Computed values

Formula & Theory & Remark & Result \\
\hline
TaN (100) (Fm-3m) contact on Zr2N2S (0001) (P63/mmc) & r2SCAN+rVV10 with HSE06 band edges & this method failed a lab check: a barrier's change between two metals on one substrate & electron injection barrier -0.10 eV; hole injection barrier 1.54 eV \\
NdBO3 (101) (Pnma)/AgYTe2 (001) (P-421m) & r2SCAN+rVV10 & - & work of separation per unit area 1.06 J m-2; shortest interfacial contact distance 2.20 Å; interfacial dipole energy -1.74 eV \\